compound & system & method & remark & ionization energy [eV] \\
\hline
Mo2SSe3 & sheet, +2% uniaxial strain in its plane, at right angles to a shortest lattice vector & r²SCAN & doubtful & 5.51 \\
HfPtS2Se2 & sheet & HSE06 & - & 5.92 \\